With r2SCAN meta-GGA, we obtain for a freestanding (10-10) thin film (t = 1.13 nm) of vanadium disilicide (P6_222) (17 atomic layers, both faces Si-terminated and cut 0.64 Å above the next Si layer) (remark: not checked against measurements; magnetic here, unlike the bulk, perhaps spuriously) an energy ΔE above the bulk crystal at T = 0 K with diamond-phase Si as the reservoir for atoms in excess of stoichiometry of 0.284 eV/atom and an excess energy per unit nominal surface area at 0 K with diamond-structure silicon as the reference for surplus atoms of 2.06 J m⁻².
With RPBE on rescaled r2SCAN geometries, we obtain for a freestanding (110) thin film (t = 5.08 nm) of IrAl (Pm-3m) (24 atomic layers) (remark: not checked against measurements) an energy per atom relative to the bulk crystal at 0 K of 0.054 eV/atom and an excess energy per unit nominal surface area at 0 K of 1.60 J m⁻².